First-principles data

Calculations on Hf3TaNi12 (P4/mmm, #123) with r2SCAN meta-GGA yield a colour CIELAB (L*) of 83, a colour CIELAB (a*) of -2, a colour CIELAB (b*) of 2 and a colour CIELAB (C*) of 3. Calculations on Mg4RhCu (I422, #97) with r2SCAN meta-GGA yield a colour CIELAB (L*) of 84, a colour CIELAB (a*) of 1, a colour CIELAB (b*) of 2 and a colour CIELAB (C*) of 2.